PBEsol on HSE06 geometries predicts that Lu on Hf's site next to Nb on Hf's site in monoclinic HfO2 (P21/c) (charge -1, spin 1/2, about C1 symmetry, nucleus: Nb with 7 O at 2.00 to 2.27 Å, part of the defect and with the most spin) (remark: not checked against measurements; the sign means little, as η is near 1) has an eQV_zz/h of the ⁹³Nb nucleus of -105 MHz.

DD-PBE0 on HSE06 geometries gives the magnesium-niobium pair (MgZr–NbZr) in monoclinic ZrO$_{2}$ (charge -2, spin 1/2, about C1 symmetry, nucleus: Nb with 7 O at 1.99 to 2.28 Å, part of the defect and with the most spin) (remark: not checked against measurements) an eQV_zz/h of the ⁹³Nb nucleus of 125 MHz.